Simulation summary

HSE06 run on rhombohedral Hf5C4S (space group R-3m) finished: N(E) within ~0.2 eV of EF = 0.357 states/eV per atom
N12-SX run on orthorhombic RbLi2BrCl2 (space group Immm), +1.6% uniaxial strain along [010], other dimensions held finished: electron effective mass = 0.41 mₑ
r2SCAN run on orthorhombic In2AlP3 (space group Imm2), on the lattice of In2AlAs3 finished: electron effective mass = 0.09 mₑ
SevenNet-0 (machine-learned potential) run on tetragonal CsLi2Br3 (space group P-4m2) finished: VRH shear modulus G = 8.05 GPa, aggregate Young's modulus Y (VRH) = 20.59 GPa, elastic constant C11 = 28.52 GPa, elastic constant C12 = 5.86 GPa, elastic constant C13 = 11.66 GPa, elastic constant C33 = 24.36 GPa
PET-OMat-S (machine-learned potential) run on La2BiTe (space group Cmme) finished: cell volume per atom = 36 Å3/atom
MACE-MPA-0 (machine-learned potential) run on monoclinic SrAuS2 (space group C2/m) finished: incompressibility = 45 GPa
PET-OMAD-S (machine-learned potential) run on hexagonal ordered Hf0.25Zr0.75P (space group P-6m2) finished: isotropic aggregate VS = 3.324 km/s, Debye temperature from elastic constants = 420.7 K
rVV10 run on monoclinic C6F4I2 (space group P21/c), +2% biaxial strain in the (001) plane, other dimensions held finished: calculated minimum direct band gap = 2.546 eV
r2SCAN run on hexagonal Fe6BSi2 (space group P-62m), -1.5% biaxial strain in the (0001) plane finished: N(E) within ~0.2 eV of EF = 0.370 states/eV per atom, near-EF spin polarization = -54.30 %, largest atomic spin magnetic moment = 2.495 μ_B, elastic strain energy = 5.175 meV/atom, average in-plane normal stress (+ tensile, − compressive) = -5.166 GPa
PET-OMat-S (machine-learned potential) run on rhombohedral HfTa2NbC3 (space group R3m) finished: cell volume per atom = 13 Å3/atom
PBEsol run on orthorhombic CoAg3Cu4 (space group Pmm2) finished: cell volume per atom = 13 Å3/atom
r2SCAN run on tetragonal Co7Ir (space group I4/mmm) finished: net magnetic moment μ = 1.8 μ_B/atom
PBEsol run on monoclinic Na2Li2TiS2O2 (space group C2/m), at 16 GPa finished: calculated VBM–CBM gap = 0.0 eV
r2SCAN run on monoclinic Cr8Al (space group C2/m), on the lattice of V8Al finished: calculated VBM–CBM gap = 0.0 eV
rev-vdW-DF2 run on Li2N2C2SO (space group Pm) finished: average of the 2 shortest interatomic distances from the Li site = 2.028 Å
HSE06 run on cubic Ba2TlSbO6 (space group Fm-3m) finished: lattice parameter a = 8.400 Å, ρ = 7.808 g/cc, average nearest-neighbor distance = 2.204 Å, shortest Tl–neighbor distance in the first coordination shell = 2.217 Å, d_max from Tl to its first coordination shell = 2.217 Å